Calculated properties

Experimentally, CaMg(CO3)2 (R-3) has a = 4.807, c = 16.003 Å (dolomite, single crystal). We ran r2SCAN+rVV10 on dolomite CaMg(CO3)2 (R-3) and found that its lattice constant a is 4.800 Å and its lattice constant c is 15.807 Å.
In experiments on Sc (P63/mmc), a = 3.309, c = 5.268 Å (α, 298 K). When hcp Sc (P6_3/mmc) is calculated with GGA-PBE, the lattice constant a is 3.320 Å and the lattice constant c is 5.162 Å.